methylated amorphous SiO<sub>2</sub> as a model for SiOCH, with 2.8 Si–CH<sub>3</sub> nm⁻² and 1.4 OH nm⁻², (dimethylamino)dimethyl(octyl)silane adsorbed, supercell area of 2.90 nm² by rev-vdW-DF2//r2SCAN+rVV10 (remark: not checked against measurements; one patch of a glass that a learned potential made; the slab may have a lower form) -> adsorption energy of the intact molecule, negative when bound -1.01 eV